Computed values

DFT-PBE run on UScTe₃ (space group Cmcm, orthorhombic) finished: formation enthalpy = -0.93 eV/atom